Ba2Br3I (P-4m2, tetragonal)
functional: AFQMC
cohesive energy: 4.003 eV/atom

Al4TeS3 (Cm)
functional: AFQMC
cohesive energy: 4.110 eV/atom

Be4S3Se (Amm2, orthorhombic)
functional: AFQMC
cohesive energy: 4.387 eV/atom

NiAs-type MgSe (P63/mmc)
functional: AFQMC
cohesive energy: 3.590 eV/atom
expt.: MgSe (phase not stated): cohesive energy = 662 kJ/mol (heats of formation)

LiAgB2S4 (I-4)
functional: AFQMC
cohesive energy: 4.242 eV/atom

strontium difluoride (SrF2) (P4_2/mnm, tetragonal)
functional: AFQMC
cohesive energy: 5.224 eV/atom
expt.: SrF2 (Fm-3m): cohesive energy = 5.3 eV per atom

HgS2Te (C2/m, monoclinic)
functional: AFQMC
cohesive energy: 2.336 eV/atom

InPS2Se2 (P1)
functional: AFQMC
cohesive energy: 3.300 eV/atom

CdMgSeTe (R3m, rhombohedral)
functional: AFQMC
cohesive energy: 2.877 eV/atom

NaCl (P63/mmc)
functional: AFQMC
cohesive energy: 3.285 eV/atom
expt.: NaCl (rock-salt, Fm-3m): cohesive energy = 3.25 eV per atom

Ba2ZnF6 (P-3m1)
functional: AFQMC
cohesive energy: 4.789 eV/atom

BiOSe (I4/mmm, tetragonal)
functional: AFQMC
cohesive energy: 3.515 eV/atom

Al3As4B (Pmm2, orthorhombic)
functional: AFQMC
cohesive energy: 3.955 eV/atom

silver aluminum disulfide (AgAlS2) (P3m1, trigonal)
functional: AFQMC
cohesive energy: 4.003 eV/atom

Sr2SeTe (R-3m)
functional: AFQMC
cohesive energy: 4.250 eV/atom

silver aluminum diselenide (AgAlSe2) (R-3m, rhombohedral)
functional: AFQMC
cohesive energy: 3.588 eV/atom